Calculated properties

H-terminated Si(100)-(2×1), one H per dimer atom, etch step (*Si)2(*SiH)SiH + H2O(g) + H2O(g) → (*Si)2SiH(OH) + *SiH2 + H2O(g) (H2O breaking the Si-Si dimer bond, with a second H2O as the proton's relay), 1.18 nm² cell by transition-state theory on r2SCAN+rVV10 (remark: this method missed its lab check on barriers) → common logarithm of the elementary-step rate constant in s⁻¹ at 25 °C, referenced to the adsorbed state -9.2, common logarithm of the elementary-step rate constant in s⁻¹ at 250 °C, referenced to the adsorbed state -0.8, common logarithm of the elementary-step rate constant in s⁻¹ at 600 °C, referenced to the adsorbed state 3.6
bare wurtzite ZnO(10-10), reaction AlMe2* → AlMe* + Me* (further dissociation; following AlMe3 → AlMe2* + Me*; the grafted Al is bonded to two O and one Zn of the surface), 1.34 nm² cell by transition-state theory on HSE06-D3(BJ)//r2SCAN+rVV10 (remark: not checked against measurements) → log10[k(100 °C)/s⁻¹] 5.1, log10[k(200 °C)/s⁻¹] 7.0, log10[k(300 °C)/s⁻¹] 8.3, log10[k(400 °C)/s⁻¹] 9.1
clean Ge(111)-2×2 with adatoms, reaction PH2C(CH3)3(g) → PHC(CH3)3* + H* (dissociative adsorption; PHC(CH3)3 goes to the Ge rest atom and H to the Ge adatom) at an adatom and the nearest rest atom (bare Ge and bare Ge), 1.66 nm² cell by transition-state theory on HSE06-D3(BJ)//r2SCAN+rVV10 (remark: r2SCAN+rVV10 missed its lab check on barriers) → log k (base 10, s⁻¹) referenced to the adsorbed state, T = 300 °C 8.5, log k (base 10, s⁻¹) referenced to the adsorbed state, T = 400 °C 9.2, log k (base 10, s⁻¹) referenced to the adsorbed state, T = 500 °C 9.7
hydroxylated monoclinic HfO2(-111), with 2.3 terminal OH and 2.3 bridging OH per nm², reaction O-H* + O-SiH(NMe2)2* → (O)2SiH(NMe2)* + HNMe2 (later ligand exchange; following O-H* + SiH(NMe2)3 → O-SiH(NMe2)2* + HNMe2; the grafted Si is bonded to one O of the surface), 1.31 nm² cell by transition-state theory on rev-vdW-DF2//r2SCAN+rVV10 (remark: r2SCAN+rVV10 missed its lab check on barriers; a higher saddle may lie on the way; other bonds change too) → lg(k/s⁻¹) for passage through the transition state at 100 °C 2.5, lg(k/s⁻¹) for passage through the transition state at 200 °C 4.8, lg(k/s⁻¹) for passage through the transition state at 300 °C 6.4, lg(k/s⁻¹) for passage through the transition state at 400 °C 7.5
(0001) face of β-Si3N4 bearing 6.0 NH2 and 6.0 NH per 100 Å², reaction N-AlMe(NH2)* + NH3 → N-Al(NH2)2* + CH4 (co-reactant's ligand exchange; following N-H* + AlMe3 → N-AlMe2* + CH4 and then N-AlMe2* + NH3 → N-AlMe(NH2)* + CH4; the grafted Al is bonded to one N and two NH2 of the surface), 1.50 nm² cell by transition-state theory on HSE06-D3(BJ)//r2SCAN+rVV10 with a ωB97M-V cluster correction (remark: r2SCAN+rVV10 missed its lab check on barriers) → decadic logarithm of the unimolecular rate constant (s⁻¹) for reaction of the adsorbed complex at 300 °C -3.2, decadic logarithm of the unimolecular rate constant (s⁻¹) for reaction of the adsorbed complex at 400 °C -1.0
α-cristobalite SiO2(101) with a single-silanol surface concentration of 4.9 × 10¹⁴ cm⁻², reaction Sn-O-H* + Ti(OMe)4 → Sn-O-Ti(OMe)3* + MeOH (next cycle's ligand exchange; following O-H* + SnCl4 → O-SnCl3* + HCl and then O-SnCl3* + H2O → O-SnCl2(OH)* + HCl and then O-SnCl2(OH)* + H2O → O-SnCl(OH)2* + HCl and then O-SnCl(OH)2* + H2O → O-Sn(OH)3* + HCl; the grafted Sn is bonded to one O and one OH of the surface), 1.63 nm² cell by transition-state theory on r2SCAN+rVV10 (remark: this method missed its lab check on barriers; a lower path may exist; other bonds change too; the products lie above the transition state; the starting surface has a lower form) → decadic logarithm of the unimolecular rate constant (s⁻¹) for reaction of the adsorbed complex at 100 °C 3.2, decadic logarithm of the unimolecular rate constant (s⁻¹) for reaction of the adsorbed complex at 200 °C 5.2, decadic logarithm of the unimolecular rate constant (s⁻¹) for reaction of the adsorbed complex at 300 °C 6.4, decadic logarithm of the unimolecular rate constant (s⁻¹) for reaction of the adsorbed complex at 400 °C 7.3
otherwise bare InP(110), reaction Ga(C2H5)2* → GaC2H5* + H* + C2H4(g) (β-hydride elimination; the group's β H atom goes to a surface In atom that is bonded to its site) at two bonded surface atoms (In-H and P-Ga(C2H5)2), 1.47 nm² cell by transition-state theory on HSE06-D3(BJ)//r2SCAN+rVV10 (remark: not checked against measurements; the products lie above the transition state) → lg(k/s⁻¹), path start → TS, at 400 °C 0.0, lg(k/s⁻¹), path start → TS, at 550 °C 2.4, lg(k/s⁻¹), path start → TS, at 700 °C 4.1
bare GaP(110), etch step HF(g) → F (on 1 Ga) + H (on 1 P) (HF splitting its H-F bond, starting over Ga and P), 1.25 nm² cell by transition-state theory on r2SCAN+rVV10 (remark: not checked against measurements) → common logarithm of the elementary-step rate constant in s⁻¹ at 25 °C, referenced to the adsorbed state 11.6, common logarithm of the elementary-step rate constant in s⁻¹ at 250 °C, referenced to the adsorbed state 12.0, common logarithm of the elementary-step rate constant in s⁻¹ at 600 °C, referenced to the adsorbed state 12.2
otherwise clean Si0.5Ge0.5(001)-2×1, strained to the lattice of Si (−2.0%), reaction Al(CH3)2* → AlCH3* + CH3* (decomposition of an adsorbed fragment; the group's CH3 moves to a surface Si atom that is three or more bonds from its site, and its Al atom bonds to a surface Si atom that is two bonds from its site) at the two atoms of one dimer (Si-Al(CH3)2 and Si-CH3), 2.36 nm² cell by transition-state theory on RPBE//r2SCAN+rVV10 (remark: r2SCAN+rVV10 missed its lab check on barriers; a state with two lone dangling bonds may have a lower, spin-polarized form; one random arrangement of the alloy; the surface rearranged as it relaxed) → lg(k/s⁻¹), path start → TS, at 400 °C 7.9, lg(k/s⁻¹), path start → TS, at 600 °C 8.9, lg(k/s⁻¹), path start → TS, at 800 °C 9.6, lg(k/s⁻¹), path start → TS, at 1000 °C 10.0
hydrogen-covered Si(001)-(2×1) surface, apart from the reaction site, with one phosphorus atom directly underneath that site, reaction SiH2Cl2(g) → SiH2Cl* + Cl* (dissociative adsorption) at the two atoms of one dimer (bare Si and bare Si), 2.36 nm² cell by transition-state theory on rev-vdW-DF2//r2SCAN+rVV10 (remark: r2SCAN+rVV10 missed its lab check on barriers; a lower path may exist) → log k (base 10, s⁻¹) referenced to the adsorbed state, T = 1000 °C 10.7
otherwise bare GaSb(110), reaction H* + H* → H2(g) (recombinative desorption) at two top atoms that face each other across a trough (Ga-H and Sb-H), 1.58 nm² cell by transition-state theory on RPBE//r2SCAN+rVV10 (remark: r2SCAN+rVV10 missed its lab check on barriers) → log10[k(400 °C)/s⁻¹] 9.3, log10[k(550 °C)/s⁻¹] 10.0, log10[k(700 °C)/s⁻¹] 10.5
otherwise clean (110) surface of GaAs subjected to −3.0% strain in the surface plane, reaction CH3* + H* → CH4(g) (recombinative desorption) at two bonded surface atoms (Ga-CH3 and As-H), 1.27 nm² cell by transition-state theory on RPBE//r2SCAN+rVV10 (remark: r2SCAN+rVV10 missed its lab check on barriers; a higher saddle may lie on the way) → log10[k(400 °C)/s⁻¹] 2.6, log10[k(550 °C)/s⁻¹] 4.4, log10[k(700 °C)/s⁻¹] 5.8
stepped 4H-SiC(0001) surface with bilayer steps, H-terminated except at the reaction site, reaction CH3* + H* → CH2* + H2(g) (elimination from an adsorbed fragment; the group's H leaves with the other site's H) at two neighbouring atoms of a step's edge (C-CH3 and C-H), 2.62 nm² cell by transition-state theory on rev-vdW-DF2//r2SCAN+rVV10 (remark: not checked against measurements; a lower path may exist; the saddle may be that of another motion) → log10[k(1100 °C)/s⁻¹] 2.2, log10[k(1350 °C)/s⁻¹] 4.3, log10[k(1600 °C)/s⁻¹] 5.9
otherwise bare InN(10-10), reaction In(CH3)2* + H* → InCH3* + CH4(g) (elimination from an adsorbed fragment; the group's CH3 leaves with the other site's H) at two bonded surface atoms (In-H and N-In(CH3)2), 1.61 nm² cell by transition-state theory on RPBE//r2SCAN+rVV10 (remark: not checked against measurements; a lower path may exist; the surface rearranged as it relaxed) → lg(k/s⁻¹), path start → TS, at 400 °C 3.8, lg(k/s⁻¹), path start → TS, at 550 °C 5.6, lg(k/s⁻¹), path start → TS, at 700 °C 6.8
(110) ZnF2, ligand transfer F* + Hacac → acac* + HF, which hands acac to a top Zn atom (originally bonded to 5 F), 1.65 nm² cell by transition-state theory on r2SCAN+rVV10 (remark: this method missed its lab check on barriers; a lower path may exist; the products lie above the transition state) → common logarithm of the elementary-step rate constant in s⁻¹ at 150 °C, referenced to the adsorbed state 1.1, common logarithm of the elementary-step rate constant in s⁻¹ at 250 °C, referenced to the adsorbed state 3.4, common logarithm of the elementary-step rate constant in s⁻¹ at 350 °C, referenced to the adsorbed state 5.0